Nb1 O4 Y1(010) surface [P2/c], 10.8 Å film by BLYP => ionization potential 6.71 eV
Co1 Ga1 Mn1(100) surface [I4mm], 5.9 Å film by r2SCAN => surface energy 1.95 J/m2